Simulation summary

| formula | symmetry | system | method | result | experiment |
|---|---|---|---|---|---|
| Au1 P2 Zr6 | P-62m, #189 | - | PBEsol | V/N 19.0 A^3/atom | - |
| ordered K0.5Na1.5S | P-4m2, #115 | - | HSE06 | theoretical Eg^dir 3.410 eV | - |
| Fe4 Pd1 Pt3 | I4/mmm, #139 | - | r2SCAN+rVV10 | net magnetic moment μ 1.78 μB per atom | - |
| manganese disulphide | R-3m, #166 | +3.6% biaxial (0001) strain at constant perpendicular cell length | rVV10 | largest local spin magnetic moment μ_spin 2.966 μ_B; elastic strain energy 19.58 meV/atom; average in-plane normal stress (+ tensile, − compressive) 4.313 GPa | unstrained MnS2 (Pa-3): ordered moment 5 μB (for Mn, 4.2 K) |
| Ag2 Bi2 K2 Na1 Rb1 | Pm, #6 | - | BLYP | formation enthalpy -0.42 eV/atom | - |
| Ca3SeTe2 | Immm | - | PBEsol | minimum optical phonon frequency ω_min at the Γ point (imaginary modes negative) 71.78 1/cm; average high-frequency dielectric constant 6.570; n∞ (orientational average) 2.563 | - |
| Al3 Sc2 Zn1 | R-3m, #166 | biaxially strained by -0.75% in the (0001) plane | r2SCAN-L | theoretical band-gap energy 0.00 eV | - |
| Al2 In3 P4 Sb1 | Imm2, #44 | cell parameters taken from In3Al2P4As | DSH+SOC | theoretical band-gap energy 1.28 eV | - |
| MnNi3Ga2 | P-3m1 | -1.5% biaxial strain in the (0001) plane | HSE06 | DOS within ~0.2 eV of EF 0.423 states/eV per atom; spin polarization ratio near the Fermi energy -52.15 %; largest local spin magnetic moment μ_spin 4.150 μ_B | - |
| C1 N2 Ta6 | P-31m, #162 | - | r2SCAN | V/N 13.4 A^3/atom | - |
| TaAu3Zn2 | P4/mmm | on the lattice of TaCu3Zn2 | HSE06 | DOS within ~0.2 eV of EF 0.266 states/eV per atom | - |
| Na1 S2 Se1 Tl1 | Cc, #9 | - | PBEsol | mean shortest distance from S to any other atom 2.089 Å; mean shortest distance from Se to any other atom 2.286 Å | - |